DFT results

Calculations on Mg$_{2}$CdO$_{3}$ (P$\bar{3}$m1, no. 164) (under 2 GPa pressure) with DFT-r2SCAN (remark: doubtful) yield a κ$_{L}$ along the c axis at 300 K of 9.468 W/(m·K). With DFT-HSE06, we obtain for RhAuCu$_{4}$ (F$\bar{4}$3m, no. 216) (remark: without LO-TO splitting) a maximum zone-center phonon frequency (no LO-TO splitting) of 357 cm⁻¹. With r2SCAN+D3(BJ)-ATM, we obtain for K$_{2}$PdO$_{3}$ (C2/m, no. 12) (remark: doubtful) an average high-frequency dielectric constant of 5.899 and a static refractive index n(0) averaged over directions of 2.429. Calculations on Zn2SbN3 (Cmc21) (on the lattice of Zn2PN3) with DFT-PBEsol yield a lowest ω$_{opt}$(Γ) (< 0 if imaginary) of 53.07 cm⁻¹.